Simulation summary

We ran r²SCAN on YGaAl3N5 in Imm2 (+1.5% biaxial strain in the (100) plane, other dimensions held) and found that its energy difference ΔE with respect to the unstrained lattice is 7.246 meV per atom and its average in-plane normal stress (+ tensile, − compressive) is 6.287 GPa.